DFT results

Crystal	Space group	Case	Theory	Average nearest-neighbour interatomic distance [Å]	Film thickness measured between the outermost atomic centers [Å]	Minimum interatomic distance [Å]
(11-20)-oriented Zn₂Au₄YMg surface	R-3m	slab thickness = 11.2 Å	r²SCAN	2.716	9.276	2.660